DFT results

compound & system & theory & remark & in-plane optical dielectric constant (perpendicular to c) & ε$_∞$ parallel to c \\
\hline
wurtzite GaN with Sr on 8.33% of the cation sites and Zr on 8.33% of the cation sites & stress-free, one quasi-random Ga40Sr4Zr4N48 cell & PBEsol & the same calculation in r2SCAN+rVV10 missed its lab check & 6.42 & 6.64 \\
wurtzite GaN with Ca on 18.8% of the cation sites and compensating vacancies on 6.25% of the N sites & zero stress, one Ga$_{39}$Ca$_9$N$_{45}$ special quasirandom structure (SQS) & LDA & the same calculation in r2SCAN+rVV10 missed its lab check; the gap is narrow, which makes responses unsure & 6.70 & 6.81 \\